crystal & symmetry & case & method & remark & result \\
\hline
bare W(110) & - & Br atom (bonded to H, and to 2 W of the surface) of intact adsorbed HBr, coverage 0.88 per nm² & r2SCAN ΔSCF on r2SCAN+rVV10 geometries & not checked against measurements; at best metastable, as a reacted form is lower & ΔBE(Br 3d5/2) vs. Br bonded to H in HBr(g) (adsorbate-free surface work function Φ added) -1.42 eV; Br 3d5/2 BE shift, initial-state part (adsorbate-free surface WF added, reference: Br bonded to H in gas-phase HBr) 2.58 eV; electronic relaxation part of the work-function-corrected bromine 3d5/2 XPS shift vs. Br attached to H in HBr vapour (Φ of the adsorbate-free surface added) -4.00 eV \\
thermal ALD of CuAl2 on Al-terminated θ-CuAl2(001) from Cu(acac)2, then AlH(CH3)2 & - & doses: 10 Pa for 2 s then 100 Pa for 10 s, with 5 s purges, acac: acetylacetonate & a mean-field microkinetic model on r2SCAN+rVV10//rev-vdW-DF2 (worse than guessing on published processes) & this model missed its lab check; the precursor already loosens a ligand as it lands; the model has no sink for the precursor's carbon, so any that stays limits growth; saturation is unsure, as dense layers rebuild the surface; the cycles deposit an excess of the co-reactant's metal, with solid Al2O3 favoured; the co-reactant alone keeps depositing its own metal; not yet steady & net Al atom uptake per ALD cycle at 300 °C 30000 atoms/nm² \\
clean m-HfO2(-111) & - & C atom (bonded to 3 H and C) of intact adsorbed EtCOOH, coverage = 0.76/nm2 & PBEsol ΔSCF on r2SCAN+rVV10 geometries & its lab check passed, but had no case like this; at best metastable, as a reacted form is lower; a bond of the surface opens & E_B(C 1s) (adsorbate-free surface E_vac = 0, calibrated to one experimental line) 289.84 eV \\
amorphous mixed oxide of indium, gallium and zinc in the atomic proportions 1:3:6 & - & In atom (bonded to 6 O; 2.77 Å from the defect) at interstitial H (charge +1; as a hydroxyl; nearest metals Zn at 2.3 Å, Zn at 2.4 Å, Zn at 2.5 Å, Zn at 2.6 Å and In at 2.8 Å) & DFT (r2SCAN) & not checked against measurements; a learned potential made the glass; includes a lasting rearrangement of the glass; without the cell's charged background, about 0.2 eV higher per unit of positive charge; with the core hole its sign may differ & In 1s binding energy shift without final-state effects, relative to the In average in the defect-free film -0.17 eV; initial-state In 1s core-level binding energy shift relative to the same atom in the defect-free structure 0.10 eV \\
vapor-phase oxidative addition Ir(Me-amd)(CO)2 + SiH2Cl2 ⟶ Ir(Me-amd)(SiH2Cl)Cl(CO)2 & - & Me-amd: N,N'-dimethylacetamidinate & ωB97M-V//ωB97X-D3(BJ) & - & Eckart tunneling coefficient of the highest-lying transition state at 100 °C 1; Eckart tunneling coefficient of the highest-lying transition state at 200 °C 1; Eckart tunneling coefficient of the highest-lying transition state at 300 °C 1; Eckart tunneling coefficient of the highest-lying transition state at 400 °C 1 \\
β-PbF2(111) slab & - & reaction Pb* + F* + Zn(C2H5)2(g) → Pb(C2H5)* + ZnF(C2H5)(g) at a top Pb atom (originally bonded to 7 F), lateral cell area of 1.35 nm² & rev-vdW-DF2//r2SCAN+rVV10 & not checked against measurements; may include a rearrangement of the surface & reaction energy of the ligand uptake step 1.80 eV \\
dimerized Ge(100)-(2×1) with one terminal Ge-H bond per dimer atom & - & etch step (*Ge)GeH3 + *Ge-H → *Ge + *Ge + GeH4(g) (GeH4 leaving, with a neighbour's H; once the site has reacted with 2 H2), periodic slab with a lateral area of 1.28 nm² & HSE06-D3(BJ)//r2SCAN+rVV10 & r2SCAN+rVV10 missed its lab check on desorption; may include the relief of strain in an etched pit & energy of reaction to form the isolated products 1.59 eV; desorption energy of the gas-phase product 0.39 eV \\
monoclinic ZrO2 & P21/c & C on O's site next to Hf on Zr's site, charge -1, spin 1/2, on the O site with 4 Zr at a mean 2.21 Å, about C1 symmetry, nucleus: O with 1 Hf at 2.15 Å and 3 Zr at 2.19 to 2.26 Å, 2.69 Å from the atom with the most spin & hybrid DFT (HSE06) & this charge is never the stable one & ¹⁷O A-tensor eigenvalue of smallest magnitude -4.06 MHz; oxygen-17 hyperfine interaction tensor eigenvalue with the middle absolute value -4.21 MHz; ¹⁷O HFC principal value A_ii (greatest in magnitude) -19.0 MHz; core-polarization contribution to the ¹⁷O isotropic hyperfine coupling constant 3.60 MHz \\
near-interface O vacancy with added NH, for a-HfO2 on a-SiO2 & - & 1.2 angstroms inside the HfO2 (amorphous) from interface 1 & hybrid DFT (HSE06) & one site in one model; its depth differs with its charge; this method missed its lab check & isotropic N-14 hyperfine coupling constant of the atom with the largest spin density, charge state +1 29.2 MHz \\
amorphous mixed oxide of indium, gallium and zinc in the atomic proportions 3:2:1 & - & Ga atom (bonded to 4 O; 3.90 Å from the defect) at an O vacancy holding two H (charge 0; as two H on metals; the missing O was bonded to 1 In, 1 Ga and 1 Zn; nearest metals Ga at 1.8 Å, Zn at 1.9 Å, In at 2.2 Å, Ga at 3.2 Å and Ga at 3.5 Å) & DFT (r2SCAN) & such values missed their lab check; a learned potential made the glass & ⁷¹Ga C_Q 21.7 MHz; electric field gradient asymmetry parameter 0.67 \\
hydroxylated w-ZnO(0001) with a bridging OH coverage of 5.6 nm⁻² & - & N atom (in H8NSi3; bonded to 3 Si, and to Zn of the surface) of reacted trisilylamine (split into H8NSi3 (on O and Zn) and H (on Zn)), coverage = 0.92/nm2 & r2SCAN ΔSCF on r2SCAN+rVV10 geometries & not checked against measurements; the slab has an unscreened polarization field; other products may be lower & ΔBE(N 1s) vs. gas-phase SiH3(NSi2H6) (reference N bonded to 3 Si) -2.68 eV; N 1s CLS in the initial-state approximation, relative to N bonded to 3 Si in an isolated SiH3(NSi2H6) molecule -1.03 eV; screening contribution to the N 1s binding energy shift with respect to N bound to 3 Si atoms in gaseous SiH3(NSi2H6) -1.65 eV \\
amorphous Ga-Zn oxide (Ga:Zn = 1:1) & - & O atom (neighbours Ga at 1.83 Å (which has 4 O), Ga at 1.90 Å (4 O), Ga at 1.93 Å (5 O)), defect-free, quenched sample 7 & HSE06 ΔSCF on r2SCAN geometries & not checked against measurements; a learned potential made the glass & O 1s core-level shift (CLS) from the mean O binding energy in the pristine film 0.51 eV \\